Crystal, Method, Remark, Density of electronic states g(E) within roughly 0.4 eV on either side of the Fermi level [states/eV per atom]
cubic rhenium trioxide, PBE, doubtful, 0.230